transition-state theory on optB88-vdW//r2SCAN+rVV10 run on amorphous SiO2 with 4.1 OH per nm², trimethoxy(phenyl)silane adsorbed, 1.45 nm² cell, gas at 10 Pa (remark: not checked against measurements; one patch of a glass that a learned potential made; the slab has a lower form) finished: log10 of the equilibrium fractional coverage by the intact molecule, ignoring reactions (250 °C) = -0.2